Crystal & System & Functional & Remark & Mean ICOHP of the intact back bonds to Ir before the modification (surface Ir bonded to 1 O of the added atoms) [eV] & Mean ICOHP of the intact back bonds to Ir after the modification (surface Ir bonded to 1 O of the added atoms) [eV] \\
\hline
initially unpassivated iridium (100) surface with oxygen adsorbed to an areal density of 0.9 atoms/nm² & 1.18 nm² cell & r2SCAN+rVV10 & from a provisional projection & -1.62 & -1.39 \\